LuOI (P4/nmm) was studied in r2SCAN meta-GGA, where its electronic permittivity by r2SCAN equals 4.61.
Mo2H (P-31m) was studied in time-dependent LDA, where its main peak of electron energy loss by TDDFT equals 25.2 eV.
Within r²SCAN+D4, Si2ON2 (Cmc21) is found to have a formation energy of -1.9 eV per atom. When it is measured, the formation enthalpy is -925 kJ/mol (sinoite, 298.15 K).
Within DFT (PBEsol), Ni4Zn3Ge5 (P-43m) is found to have a net magnetic moment of 0.0 μB per atom.
Within r²SCAN with independent particles and HSE06's gap, at 589 nm, AgLuS2 (Pnma) is found to have a birefringence at 589 nm, if that lies below the direct gap of 0.103 and a refractive index at 589 nm, if that lies below the direct gap of 2.65.
Within r2SCAN meta-GGA, CuSb2Te2I (P-3m1) is found to have a formation energy of -0.1 eV per atom.
Within r²SCAN+rVV10, RbHI2 (I4/mcm) is found to have a volume of 36 Å³ per atom.
RhYB4 (Cmmm) was studied in DFT (PBEsol), where its mean linear thermal expansion at 300 K in the full quasi-harmonic approximation by PBEsol equals 6.6 10⁻⁶/K and its share of the other modes' expansion at 300 K that stiffening modes cancel, by PBEsol equals 0.0 %.
Cu2Ga2Te3S (Pc) was studied in the Wannier-Mott model (on r²SCAN's masses and permittivity), where its radius of the exciton by the Wannier-Mott model equals 61.1 Å and its binding energy of the exciton by the Wannier-Mott model equals 0.012 eV.
SnKAs (P63mc) was studied in r²SCAN+rVV10, where its hole mass in the heaviest direction equals 1.76 mₑ, its holes' distance to the next band at their edge equals 0.83 eV, its electrons' least distance to the next band, among the states near their edge equals 0.56 eV, its holes' least distance to the next band, among the states near their edge equals 0.68 eV, its distance from the electrons' edge to the other spin's equals 0.00 eV and its distance from the holes' edge to the other spin's equals 0.00 eV.
Within PET-OMAD, quasi-harmonic to first order, on a structure that the potential relaxed and DFT didn't, HgBaLi2Sb2 (P3m1) is found to have a mean linear thermal expansion at 300 K by a learned potential of 26.3 10⁻⁶/K, a mean Grüneisen parameter at 300 K by a learned potential of 1.76, a thermal pressure coefficient at 300 K by a learned potential of 2.65 MPa/K, a thermal expansion along a at 300 K by a learned potential of 28.3 10⁻⁶/K, a thermal expansion along b at 300 K by a learned potential of 28.3 10⁻⁶/K and a thermal expansion along c at 300 K by a learned potential of 22.2 10⁻⁶/K.
Co2CrO6 (C2/m) was studied in r2SCAN meta-GGA, where its largest atomic moment equals 1.67 μB, its magnetisation equals 0.00 T, its size of the spin polarisation at Fermi level equals 100 % and its lead of parallel spins over the best other order equals 33 meV per magnetic atom.